Within PBE+D3(BJ), AlPS4 (space group P-42c) (+0.8% biaxial strain in the (001) plane) is found to have a length of lattice vector a of 5.730 angstrom, a crystal density of 2.199 g/cm^3, a mean nearest-neighbor separation of 2.102 angstrom, a minimum distance from P to its nearest neighbors of 2.069 angstrom and a longest P–neighbour distance in the first coordination sphere of 2.069 angstrom.